bare Ru(0001), reaction [C6H6N]* + Ru(PhEt)(Et-chd) → [C6H6N]Ru(PhEt)* + Et-chd (Ru(PhEt)(Et-chd) = (1-ethyl-1,4-cyclohexadiene)(ethylbenzene)ruthenium) at a full inhibitor layer of aniline (bound by aniline → C6H6N* + ½ H2; 1.9 per nm²), less one molecule per cell,, 1.57 nm² cell; optB88-vdW//r²SCAN+rVV10 (remark: not checked against measurements; from a constrained structure, not a true saddle); TS energy relative to separated reactants: 0.46 eV; Ea from the adsorbed state: 3.05 eV
gas-phase reaction IrCp(CO)(NMe3) → IrCp(CO) + NMe3; a collision-limit estimate on CCSD(T)//PBE0-D3(BJ) (remark: not checked against measurements; a ground state's spin is unsure); log₁₀ of the upper-bound high-pressure-limit rate coefficient in s⁻¹ at 200 °C: -0.3; log₁₀ of the upper-bound high-pressure-limit rate coefficient in s⁻¹ at 300 °C: 3.2; log₁₀ of the upper-bound high-pressure-limit rate coefficient in s⁻¹ at 400 °C: 5.6
reaction Ir(EtCp)(CO)* → Ir(CO)* + (EtCp)* on Ir(111); RPBE//rev-vdW-DF2 (remark: this method puts whole depositions too far uphill); reaction energy with each species adsorbed separately: 0.73 eV
(000-1) surface of 4H-SiC with H adsorbed on the remaining sites, reaction H(g) + F* → HF(g) (abstraction by a radical) at a surface C atom, an adjacent carbon terminated by hydrogen, lateral cell area 0.98 nm²; HSE06-D3(BJ)//r²SCAN+rVV10 with a ωB97M-V cluster correction (remark: r2SCAN+rVV10 missed its lab check on barriers); Ea (from the adsorbed state): 0.77 eV; ETS relative to the separated reactants: 0.76 eV; reverse barrier from the adsorbed products: 2.69 eV; overall barrier height including desorption, max(Ej − Ei) over all states i and later states j: 0.77 eV
non-crystalline InGaZnO₄ formed by cooling at 3 kelvin per picosecond, In atom (bonded to 5 O; 3.27 Å from the defect) at interstitial H (charge -1; as H on metal; nearest metals Zn at 1.6 Å, Zn at 1.7 Å, Ga at 2.7 Å, In at 2.9 Å and In at 3.3 Å); r2SCAN (remark: not checked against measurements; a learned potential made the glass; usually not the lowest form at this charge; without the cell's charged background, about 0.2 eV higher per unit of positive charge; with the core hole its sign may differ); initial-state In 1s binding energy relative to the average for indium in the defect-free film: -0.06 eV; change in the atom's initial-state In 1s binding energy on introducing the defect: -0.05 eV
Al1 Pt1 [P2₁3, #198], substrate-free layer, 0.49 nm thick, parallel to the (100) plane, 4 atomic layers, both surfaces Al/Pt-terminated and cut 0.92 Å above the next Al/Pt plane, T = 300 K, transport along the higher-conductivity in-plane <100> direction; PBEsol + non-self-consistent spin-orbit coupling on rescaled r²SCAN geometries (remark: not checked against measurements); ballistic conductance divided by width (Gb/W): 3.97 G₀/nm; ballistic Landauer conductance per cross-sectional area G/A: 0.632 ×10¹⁵ S/m²; area-normalized ballistic conductance relative to bulk: 3.20; conductivity relative to bulk at the same constant relaxation time: 3.66
bare Mo(110) surface, reaction C4H7O* → C3H7* + CO* at a full inhibitor layer of butanoic acid (bound by nPrCOOH → C4H7O* + O* + ½ H2; 3.9 per nm²), in-plane cell area 1.54 nm²; transition-state theory on optB88-vdW//r²SCAN+rVV10 (remark: r2SCAN+rVV10 missed its lab check on layers' densities and losses; faster ways of decomposing weren't searched; the product can fall back, so it assumes a further step that takes 1 s; the products may lie far above their lowest places); log₁₀ of the net reaction rate per surface site (s⁻¹) at 150 °C, side reactions ignored: -16.0; log₁₀ of the net reaction rate per surface site (s⁻¹) at 250 °C, side reactions ignored: -13.0; log₁₀ of the net reaction rate per surface site (s⁻¹) at 350 °C, side reactions ignored: -10.9; log₁₀ of the net reaction rate per surface site (s⁻¹) at 450 °C, side reactions ignored: -9.4
AlI(N(CH₃)₂)2 adsorbed on the Al termination of γ-TiAl(110); rev-vdW-DF2; change in zero-point energy upon adsorption: 0.05 eV; adsorbate net charge from Bader charge analysis: -1.10 e; ΔWF on adsorption, 1.37 nm² per adsorbate: -0.22 eV; highest harmonic wavenumber of the adsorbate: 3016 cm-1
OH-covered SiO₂ (101) surface (α-cristobalite model) with 4.9 (Si-O)3Si-OH groups per nm², etch step (*NH)3SiF + H(g) → (*NH)2SiHF + *NH• (H• breaking the Si-N back bond, from the Si side; NH in place of three of the site's O neighbours), 1.63 nm² slab cell; rev-vdW-DF2//r²SCAN+rVV10 (remark: not checked against measurements); reactant adsorption energy before reaction (negative means binding): -0.08 eV; minimum ΔE_rxn over the sites sampled (separated reactants → product): 0.91 eV
the gas-phase dissociation SiH3(StBu) → SiH2(StBu) + H; CCSD(T)//ωB97X-D3(BJ) (remark: not checked against measurements); bond dissociation energy at 0 K: 3.79 eV
hexagonal GaN, gallium–nitrogen divacancy, charge -1, spin 1/2, about C1 symmetry, nucleus: Ga with 4 N at 1.95 Å, 3.49 Å from the atom with the most spin; HSE06 (remark: the isotropic part lacks core polarization); principal value of A(⁶⁹Ga) closest to zero: -6.48 MHz; gallium-69 hyperfine parameter along the principal axis of second-strongest coupling: -7.73 MHz; largest-magnitude principal value of the ⁶⁹Ga hyperfine tensor: -8.07 MHz
beta-Si₃N₄, Ta interstitial, charge 0, spin 1/2, about S6 symmetry, nucleus: Si with 4 N at 1.73 to 1.74 Å, 5.76 Å from the atom with the most spin, mean of 6 alike; HSE06; spin density integrated over the atom's Voronoi cell: 0.000 electrons